DFT results

trigonal Ca₃N₂ (P-3m1) was studied in HSE06, where its volume equals 17.2 Å³/atom. cubic Rb₃VSe₄ (I-43m) was studied in LDA, where its volume equals 31.6 Å³/atom. triclinic NaAgHgSiSeTe₃ (P1) was studied in HSE06, where its volume equals 31.5 Å³/atom. Within r2SCAN+D3(BJ), rhombohedral Sr₂GaAl (R3m) is found to have a volume of 34.8 Å³/atom.